Calculated properties

Crystal, Symmetry, Case, Method, Remark, Highest Γ-point phonon frequency [1/cm]
Al2AsSb, P3m1, +2% uniaxial strain along [1-100], DFT-LDA, without LO-TO splitting, 363
tetragonal Al7As6Sb, I-4m2, -, PET-OMAD-S (machine-learned potential), without LO-TO splitting, 379
Sr2ZrNbO6, P4/mmm, -, DFT (PBE), without LO-TO splitting, 736
tetragonal Ba2ZrTiO6, P4/mmm, "under biaxial strain of +1% in the (100) plane, other dimensions fixed", PET-MAD-S 1.6 (machine-learned potential), without LO-TO splitting, 658
P, -, "2D sheet, uniaxial strain of +1.6% parallel to the shortest primitive vector, no Poisson relaxation", DFT (PBEsol), without LO-TO splitting, 453
tetragonal Bi2O2BrI, P4mm, -, PBE+D3(BJ), without LO-TO splitting, 441
trigonal ordered Al0.5Ga0.5N, P3m1, -2% (11-20) biaxial strain, r2SCAN+rVV10, without LO-TO splitting, 751
orthorhombic Li2Bi2SO3, Imm2, -, MACE-MPA-0+D3(BJ) (machine-learned potential), without LO-TO splitting, 408
trigonal Ag2In3, P-3m1, -, PET-OMat-S (machine-learned potential), without LO-TO splitting, 145
orthorhombic HfTiGe2O8, Immm, -, DFT (PBE), without LO-TO splitting, 788
trigonal SnPBr, P3m1, at 0.5 gigapascals, r2SCAN+rVV10, without LO-TO splitting, 319
tetragonal InGa2AsSb2, I-4m2, -, DFT (PBEsol), without LO-TO splitting, 229